| Formula | System | Theory | Remark | Result |
|---|---|---|---|---|
| V_O at a (110) 180° domain wall in tetragonal PbTiO3 | with a and b clamped to SrTiO3, charge +2, defect at (0.5, 0.5, 0) of the non-polar parent's cell, one defect per 91 Å² of wall | PBEsol on r2SCAN+rVV10 geometries | not checked against measurements; uncorrected for its images' field, which can attract the wall | domain-wall binding energy of the defect (positive = bound) 0.246 eV; energy difference between the two domains (absolute value) 0.001 eV |
| Hi• bound to lattice nitrogen at the (21-30) 180° domain boundary of wurtzite AlN | an IDB* with a kink every 2½ cells, whose step moves those kinks, charge +1, one defect per 123 Å² of wall | r2SCAN on r2SCAN+rVV10 geometries | not checked against measurements; uncorrected for its images' field, which can attract the wall | domain-wall binding energy of the defect (positive = bound) 0.525 eV; energy difference between the two domains (absolute value) 0.000 eV |
| 180° domain wall on (010) in ferroelectric orthorhombic Pca2_1 Hf0.5Zr0.5O2 with Si substituted for Hf at the wall | with the tetragonal pattern kept and the polar layers in register, cations ordered in planes that alternate along c, at -1% biaxial strain across the polar axis, charge 0, defect at (0, 0, 0) of the non-polar parent's cell, one defect per 53 Å² of wall | LDA on r2SCAN+rVV10 geometries | not checked against measurements; the wall slides freely from some places; the wall is held partway through a step, so it depends on the defects' spacing | domain-wall binding energy of the defect (positive = bound) 0.907 eV |
| O in place of N at the 180° domain wall on (11-20) in wurtzite GaN | the armchair inversion boundary, charge +1, one defect per 114 Å² of wall | LDA on r2SCAN+rVV10 geometries | not checked against measurements; uncorrected for its images' field, which can attract the wall | domain-wall binding energy of the defect (positive = bound) 0.170 eV; energy difference between the two domains (absolute value) 0.000 eV |
| B-for-Ga substitution at the (11-20) 180° domain wall of wurtzite-structure GaN | the armchair inversion boundary, charge 0, one defect per 114 Å² of wall | r2SCAN+rVV10 | not checked against measurements | domain-wall binding energy of the defect (positive = bound) 0.256 eV; energy difference between the two domains (absolute value) 0.000 eV |
| La substituting for Hf paired with an O vacancy at the 180° domain wall on (110) in polar orthorhombic (Pca2₁) Hf0.5Zr0.5O2 | with the tetragonal pattern reversed and the polar layers in register, cations ordered in planes that alternate along c, charge +1, defect at (0, 0, 0) and (0.25, -0.25, -0.25) of the non-polar parent's cell, 3-fold O site, one defect per 74 Å² of wall | LDA on r2SCAN+rVV10 geometries | not checked against measurements; the defect changes its form as the wall passes; a layer can be half reversed, so the wall's places are only nominal; the wall slides freely from some places; the wall is held partway through a step, so it depends on the defects' spacing; uncorrected for its images' field, which can attract the wall | domain-wall binding energy of the defect (positive = bound) 0.647 eV |
| Hf-for-Zn substitution at the (21-30) 180° domain wall of wurtzite-structure ZnO | an IDB* with a kink every 2½ cells, whose step moves those kinks, charge +2, one defect per 89 Å² of wall | r2SCAN on r2SCAN+rVV10 geometries | not checked against measurements; uncorrected for its images' field, which can attract the wall | domain-wall binding energy of the defect (positive = bound) 0.289 eV; energy difference between the two domains (absolute value) 0.000 eV |